Calculated properties

At the r2SCAN meta-GGA level, rhombohedral Sr2Pd6Si in R-3m, #166 shows a single-crystal elastic constant C11 of 154 GPa, a single-crystal elastic constant C12 of 73.6 GPa, a single-crystal elastic constant C13 of 93.9 GPa, a single-crystal elastic constant C33 of 134 GPa, a single-crystal elastic constant C44 of 30.2 GPa and a single-crystal elastic constant C14 of 0.1 GPa. At the r2SCAN meta-GGA level, monoclinic Hf2NiSn in P2_1/m, #11 shows a mean Hf Bader volume of 15.7 Å³, a mean Ni Bader volume of 19.5 Å³ and a mean Sn Bader volume of 26.8 Å³. According to r2SCAN meta-GGA, cubic TaNb6Ir in Pm-3, #200 has a perceptual lightness L* of 84, a CIE 1976 a* coordinate of -1, a b* (CIELAB color) of 2 and a C* value in CIELAB color space of 2. According to r²SCAN shifted to the HSE06 gap, Ca2V2O7 in P-1 has a long-wavelength limit of the optical refractive index n∞ of 1.99, a high-frequency dielectric constant ε∞ of 3.98, a refractive index at 589 nm of 2.05, a double refraction at long wavelengths of 0.089, a birefringence at a wavelength of 589 nm of 0.099 and an Abbe coefficient of 27.